First-principles data

Calculations on SnSc2ZnN4 (I-4, No. 82) with DFT-HSE06 yield a computed band gap of 3.36 eV.
Calculations on CdI2-type HfSe2 (+1.6% uniaxial strain along [1-100], other dimensions held) with DD-PBE0 yield a computed band gap of 1.07 eV. Measurements on unstrained HfSe2 (P-3m1) find a band gap of 1.1 eV.